- CaAg2CoF6 (P21/c): r²SCAN+U K/G 3.66, longitudinal elastic wave velocity (v_l) 4.67 km s⁻¹, transverse elastic wave velocity v_t 2.09 km s⁻¹, average sound velocity 2.36 km s⁻¹, Θ_D 293 K, minimum lattice thermal conductivity κ_min 0.86 W/(m K)
- Y3Pt2Al3 (Pnma): DFT (r2SCAN) average partial charge on yttrium by Bader partitioning 1.63 e, average partial charge on platinum by Bader partitioning -3.47 e, average partial charge on aluminum by Bader partitioning 0.69 e
- Eu2Pt4AlSi3 (P-4m2): DFT (r2SCAN) average partial charge on europium by Bader partitioning 1.44 e, average partial charge on platinum by Bader partitioning -1.77 e, average partial charge on aluminum by Bader partitioning 1.93 e, average partial charge on silicon by Bader partitioning 0.75 e
- Ni2In-type Rb2S (P63/mmc): r²SCAN+rVV10 average electron effective mass 0.31 m_0